First-principles data

With r²SCAN, we obtain for Co3Pt2Pd2Ni (P-4m2) a density of states within about 0.4 eV of the Fermi level of 0.874 states/eV per atom, a spin polarisation near the Fermi level of -67.89 % and a largest spin moment on one atom of 2.229 μB.